{"compound": "amorphous As2Se3", "system": "reaction As-As + HCl → As-Cl + H-As of one molecule with one As-As bond, at one 2.5 Å bond picked as typical, with the attacked As bonded to 2 Se and 1 As, and the leaving As to 2 Se and 1 As at angles of 89° and 101° to the bond", "method": "transition-state theory on r²SCAN+rVV10", "remark": "not checked against measurements; a learned potential made the glass; the highest of 2 saddles; no tunnelling or back reaction", "pre-exponential factor including the ZPE term at 900 °C (log10 of the value in s⁻¹)": 12.4}
{"compound": "amorphous SiOₓ with x = 1.75 (modelled as Si40O70)", "system": "reaction Si-O + H2 → Si-H + H-O of one molecule with one Si-O bond, at one 1.63 Å bond picked as typical, with the attacked Si bonded to 3 O and 1 Si, and the leaving O to 2 Si at an angle of 144° to the bond", "method": "transition-state theory on r²SCAN+rVV10", "remark": "not checked against measurements; the glass is a bond-switching model; no tunnelling or back reaction", "pre-exponential factor including the ZPE term at 900 °C (log10 of the value in s⁻¹)": 9.1}
{"compound": "vitreous GeSe", "system": "reaction Ge-Se + H2O → Ge-OH + H-Se of one molecule with one Ge-Se bond, one bond selected for low ETS, r = 2.52 Å, CN(attacked Ge) = 3 Se, CN(leaving Se) = 2 Ge, θ(Ge–Se–Ge) = 89°", "method": "transition-state theory on r²SCAN+rVV10", "remark": "not checked against measurements; a learned potential made the glass; the attacked bond doesn't fully break; a higher saddle may lie on the way; no tunnelling or back reaction", "pre-exponential factor including the ZPE term at 25 °C (log10 of the value in s⁻¹)": 14.1, "log10 of the reaction rate constant k in s⁻¹ at 400 °C, starting from the molecular precursor state beside the bond": 6.5, "lg r at 400 °C (reaction frequency r per bond in s⁻¹, gas uptake equilibrated at 1 bar)": 2.1, "pre-exponential factor including the ZPE term at 400 °C (log10 of the value in s⁻¹)": 12.9, "log10 of the reaction rate constant k in s⁻¹ at 900 °C, starting from the molecular precursor state beside the bond": 8.9, "lg r at 900 °C (reaction frequency r per bond in s⁻¹, gas uptake equilibrated at 1 bar)": 3.7}